Calculated properties

When ordered Ge1.5Si1.5N4 (space group R-3m) is calculated with DFT-PBE, the hole effective mass (harmonic mean over directions) is 0.654 m₀. When β-Sn3N4 (space group P63/m) is calculated with DFT (r2SCAN) (remark: doubtful), the hole effective mass (harmonic mean over directions) is 2.408 m₀. We ran r2SCAN+D3(BJ) on 1T-SnSe2 (space group P-3m1) ([1-100]–[0001] shear strain: +5.4%) and found that its hole effective mass (harmonic mean over directions) is 0.979 m₀, its strain-induced change in total energy is 1.866 meV per atom and its shear stress is 0.383 GPa. We ran DFT-PBE on CdHgPCl (space group Pmm2) (-1.2% biaxial strain in the (010) plane) (remark: doubtful) and found that its hole effective mass (harmonic mean over directions) is 0.484 m₀.